MS2 gives LiGaSe2 (space group P3m1) a m<sub>e</sub>* of 0.13 m₀. HSE06 gives Cs<sub>2</sub>Li<sub>3</sub>At<sub>5</sub> (space group C2/m) (under biaxial strain of +3.6% in the (100) plane, other dimensions fixed) a theoretical E<sub>g</sub> of 3.7 eV. PBEsol predicts that BaNiGe (space group P4/nmm) (remark: doubtful) has a ħω_p,c of 1.689 eV. PBEsol predicts that scandium aluminate (space group R3c) has a Debye characteristic temperature from elastic data of 779.8 K.